First-principles data

At the dielectric-dependent r2SCAN hybrid on r2SCAN geometries level, hydrogen interstitial at the In-core 90-degree Shockley partial in InP (indium phosphide) (F4̄3m, #216) (Burgers vector 1/6⟨112⟩, line along ⟨110⟩, glide plane (111), core structure: glide set, with the double-period reconstruction, one defect per 16.7 Å of line) (remark: the same calculation in r2SCAN missed its lab check in Si; includes the potential of a charged line, which depends on the cell) shows a segregation energy to the dislocation for charge state +1, sign chosen so that positive means attraction of 1.23 eV.
According to r2SCAN, Na interstitial at the Si-core 90° basal Shockley partial dislocation in SiC (silicon carbide) (P6₃mc, #186) (4H polytype, Burgers vector 1/3⟨1-100⟩, line along ⟨11-20⟩, glide plane (0001), core structure: glide set, with the single-period reconstruction, one defect per 12.3 Å of line) (remark: this method missed its lab check in Si; the clean core has a lower form, which was corrected for) has a segregation energy to the dislocation for charge state +1, sign chosen so that positive means attraction of 1.93 eV.